Calculated properties

compound; method; remark; result
P63mc CdS(10-10) on Fm-3m SrF2(111); r2SCAN+rVV10 with HSE06 band edges; -; "barrier height for holes going from CdS to SrF2 3.60 eV; barrier height for electrons going from SrF2 to CdS -3.28 eV"
F-43m ZnS(110) on Cmc21 Si2N2O(110); r2SCAN+rVV10 with HSE06 band edges; -; "barrier height for holes going from ZnS to Si2N2O 0.264 eV; barrier height for electrons going from Si2N2O to ZnS -2.98 eV"
P4/nmm LaOCl(001) on Fm-3m SrS(100); r2SCAN+rVV10 with HSE06 band edges; -; "barrier height for holes going from LaOCl to SrS -1.78 eV; barrier height for electrons going from SrS to LaOCl 0.403 eV"
Ba3In2O6 (001) [I4/mmm] on top of CuRhO2 (01-12) [R-3m]; r2SCAN+rVV10 with HSE06 band edges; -; "barrier height for holes going from Ba3In2O6 to CuRhO2 -1.03 eV; barrier height for electrons going from CuRhO2 to Ba3In2O6 -1.21 eV"
MoSe2 (0001) [P63/mmc] on top of BN (110) [F-43m]; r2SCAN+rVV10 with HSE06 band edges; -; "barrier height for holes going from MoSe2 to BN 2.68 eV; barrier height for electrons going from BN to MoSe2 -1.71 eV"
R-3m CdCl2(0001) on Fd-3m Ge(111); r2SCAN+rVV10 with HSE06 band edges; -; "barrier height for holes going from CdCl2 to Ge -4.00 eV; barrier height for electrons going from Ge to CdCl2 0.190 eV"
MgO (100) [Fm-3m] on top of CuGaO2 (01-12) [R-3m]; r2SCAN+rVV10 with HSE06 band edges; -; "barrier height for holes going from MgO to CuGaO2 -2.13 eV; barrier height for electrons going from CuGaO2 to MgO 2.12 eV"
ZnS (100) [F-43m] on top of Bi2TeO6 (010) [Cmce]; r2SCAN+rVV10 with HSE06 band edges; -; "barrier height for holes going from ZnS to Bi2TeO6 1.72 eV; barrier height for electrons going from Bi2TeO6 to ZnS 2.15 eV"
ZnTe (110) [F-43m] on top of AlInAs2 (100) [P-4m2] [zincblende (110)]; r2SCAN+rVV10 with HSE06 band edges; -; "barrier height for holes going from ZnTe to AlInAs2 -0.0311 eV; barrier height for electrons going from AlInAs2 to ZnTe 0.605 eV"
RbNdSe2 (0001) [R-3m] on top of Bi2O2Se (103) [I4/mmm]; r2SCAN+rVV10 with HSE06 band edges; 4f levels left out; "barrier height for holes going from RbNdSe2 to Bi2O2Se 1.64 eV; barrier height for electrons going from Bi2O2Se to RbNdSe2 3.20 eV"
CaSO4 (010) [Cmcm] on top of ScTaO4 (010) [P2/c], fit 2; r2SCAN+rVV10 with HSE06 band edges; -; "barrier height for holes going from CaSO4 to ScTaO4 -0.992 eV; barrier height for electrons going from ScTaO4 to CaSO4 1.43 eV"
P63mc CdBr2(0001) [4H polytype] on P63/mmc BN(0001); r2SCAN+rVV10 with HSE06 band edges; -; "barrier height for holes going from CdBr2 to BN -1.05 eV; barrier height for electrons going from BN to CdBr2 -2.68 eV"